Crystal	Space group	Case	Method	Computed least direct gap [eV]	measured
rock salt cesium fluoride	-	on the r2SCAN structure	CAM-B3LYP	10.74	-
chalcopyrite ZGP	I-42d	-	r2SCANh	2.09	smallest direct gap = 2.37 eV (chalcopyrite, 300 K, A transition, pseudodirect material)